Calculated properties

amorphous Ta2O5 surface with an OH density of 4.7 nm⁻², MoCl5 adsorbed on a full inhibitor layer of trimethoxy(propyl)silane (bound by Si(nPr)(OMe)3 + H* → SiC5H13O2* + CH4O; 1.6 per nm²), in-plane cell area 1.27 nm², pressure of the gas 10 Pa / transition-state theory on optB88-vdW//r2SCAN+rVV10 (remark: not checked against measurements; one patch of a glass that a learned potential made; the slab has a lower form; with estimated vibrations) / log10(θ) at adsorption-desorption equilibrium for the intact molecule, 400 °C, reactions ignored -4.1
amorphous SiO2 surface with an OH density of 4.1 nm⁻², reaction O-H* + Hf(NMe2)4 → O-Hf(NMe2)3* + HNMe2 (Hf(NMe2)4 = tetrakis(dimethylamido)hafnium) at a full inhibitor layer of (dimethylamino)dimethyl(octyl)silane (bound by SiMe2(nOct)(NMe2) + H* → SiC10H23* + C2H7N; 2.8 per nm²), A = 1.45 nm² per cell / ωB97M-V//r2SCAN+rVV10 (remark: not checked against measurements; one patch of a glass that a learned potential made; the slab has a lower form) / reaction energy from the separated reactants to the adsorbed products 1.15 eV
amorphous Al2O3 with 7.2 OH per nm², reaction O-H* + MoCl5 → O-MoCl4* + HCl at a full inhibitor layer of (dimethylamino)dimethyl(3,3,3-trifluoropropyl)silane (bound by SiMe2(C2H4CF3)(NMe2) + H* → SiC5H10F3* + C2H7N; 1.8 per nm²), 1.11 nm² cell / r2SCAN+rVV10 (remark: an unconfirmed saddle; one patch of a glass that a learned potential made; the slab has a lower form) / atoms-in-molecules (AIM) charge of the reacting O atom at the transition state -1.26 e / atoms-in-molecules (AIM) charge of the reacting Mo atom at the transition state 2.21 e / atoms-in-molecules (AIM) charge of the reacting Cl atom at the transition state -0.51 e
TiN(111), with a full layer of O in the places of the next N, and H on one O in three, carrying the product of O-H* + Ru(dmbd)(CO)3 → O-Ru(CO)3(dmbd·H)*, reaction Ru(CO)3(dmbd·H)* + H2 → Ru(CO)2(dmbd·H)(H2)* + CO, in-plane cell area 0.93 nm², pressure of the gas 10 Pa / transition-state theory on r2SCAN+rVV10 (remark: not checked against measurements; a structure isn't fully relaxed; includes a rearrangement of the surface) / log10 of the net rate per site in s⁻¹ at 150 °C, ignoring competing reactions -3.5 / log10 of the net rate per site in s⁻¹ at 250 °C, ignoring competing reactions -2.1 / log10 of the net rate per site in s⁻¹ at 350 °C, ignoring competing reactions -1.2 / log10 of the net rate per site in s⁻¹ at 450 °C, ignoring competing reactions -0.5
Ru(0001)-(2×2)-O (0.25 ML, hcp sites), reaction HfCp(NMe2)3 → Hf(C5H5)(NMe2)2* + NMe2* (HfCp(NMe2)3 = (cyclopentadienyl)tris(dimethylamido)hafnium), in-plane cell area 1.01 nm², pressure of the gas 10 Pa / transition-state theory on optB88-vdW//r2SCAN+rVV10 (remark: r2SCAN+rVV10 missed its lab check on sticking probabilities; crowded by its periodic images; the adsorbed molecule has a nearly broken bond) / log10 of the first-order rate constant for reaction of the adsorbed species, in s⁻¹, at 250 °C 9.0
wz-CoO(0001) with 5.7 bridging OH nm⁻², as a model of the native oxide on cobalt, reaction Ru(tmm)(CO)3 → C7H5O3Ru* + H* (by C-H scission, and then H2O leaves to the gas; Ru(tmm)(CO)3 = tricarbonyl(trimethylenemethane)ruthenium) at a full inhibitor layer of butanethiol (bound by BuSH + OH* → C4H9S* + H2O; 5.7 per nm²), less one molecule per cell,, in-plane cell area 1.40 nm², pressure of the gas 10 Pa / transition-state theory on optB88-vdW//r2SCAN+rVV10 (remark: not checked against measurements; from a constrained structure, not a true saddle; the highest top is that of the by-product's leaving; the true top may be higher; this method nearly closes the oxide's gap; with estimated vibrations) / log10 of the net rate per site in s⁻¹ at 150 °C, ignoring competing reactions -32.8 / log10 of the net rate per site in s⁻¹ at 250 °C, ignoring competing reactions -26.6 / log10 of the net rate per site in s⁻¹ at 350 °C, ignoring competing reactions -22.5
amorphous MoO3 with 4.1 OH/nm² (model of the native oxide on Mo), HfCl4 adsorbed on a full inhibitor layer of ethanol (bound by EtOH + OH* → C2H5O* + H2O; 3.4 per nm²), in-plane cell area 1.46 nm², pressure of the gas 10 Pa / transition-state theory on rev-vdW-DF2//r2SCAN+rVV10 (remark: not checked against measurements; one patch of a glass that a learned potential made; with estimated vibrations) / log10(θ) at adsorption-desorption equilibrium for the intact molecule, 250 °C, reactions ignored -0.3
(0001) facet of wurtzite-type ZnO bearing 5.6 bridging hydroxyl (OH) groups per square nanometer, reaction MoCl5 → MoCl4* + Cl* at a full inhibitor layer of (dimethylamino)trimethylsilane (bound by SiMe3(NMe2) + H* → SiC3H9* + C2H7N; 2.8 per nm²), A = 1.44 nm² per cell / optB88-vdW//r2SCAN+rVV10 (remark: not checked against measurements; in the adsorbed product the ligand only bridges to the surface; the polar slab has an unscreened field) / reaction energy from the separated reactants to the adsorbed products -0.26 eV
uncovered cubic TaN(100) in a distorted form, reaction [C6H6N]* + Ta(NMe2)5 → NMe2* + [C6H6N]Ta(NMe2)4* (Ta(NMe2)5 = pentakis(dimethylamido)tantalum) at a full inhibitor layer of aniline (bound by aniline → C6H6N* + ½ H2; 3.9 per nm²), less one molecule per cell,, in-plane cell area 1.54 nm², pressure of the gas 10 Pa / transition-state theory on r2SCAN+rVV10 (remark: not checked against measurements; from a constrained structure, not a true saddle; its electronic state is in doubt; the ideal slab's distortion is peculiar to this cell; with estimated vibrations) / log10(A / s⁻¹) for the reaction from the adsorbed state at 250 °C 10.2 / log10 of the first-order rate constant for reaction of the adsorbed species, in s⁻¹, at 250 °C -47.6
clean Cu(111) surface, reaction C12H28NSi* → CH2* + C11H26NSi* at a full inhibitor layer of (dimethylamino)dimethyl(octyl)silane (bound by SiMe2(nOct)(NMe2) → SiC12H28N* + ½ H2; 1.3 per nm²), A = 1.48 nm² per cell / transition-state theory on r2SCAN+rVV10 (remark: this method missed its lab check on layers' densities and losses; counts from a higher form of the layer; no saddle was found; with estimated vibrations) / log10 of the forward turnover frequency in s⁻¹ at 250 °C, neglecting the reverse reaction -1.0
clean W(110) surface, reaction MoCl5 → MoCl4* + Cl* at a full inhibitor layer of benzoic acid (bound by PhCOOH → C7H5O2* + ½ H2; 2.0 per nm²), A = 1.48 nm² per cell / optB88-vdW//r2SCAN+rVV10 (remark: not checked against measurements; the inhibitors move aside, over an unknown barrier) / reaction energy from the separated reactants to the adsorbed products -1.50 eV
W native oxide, modeled as a-WO3 with 4.1 OH/nm², (2,4-dimethylpentadienyl)(ethylcyclopentadienyl)ruthenium adsorbed, in-plane cell area 1.46 nm², pressure of the gas 10 Pa / transition-state theory on optB88-vdW//r2SCAN+rVV10 (remark: not checked against measurements; one patch of a glass that a learned potential made) / log10(θ) at adsorption-desorption equilibrium for the intact molecule, 250 °C, reactions ignored -3.9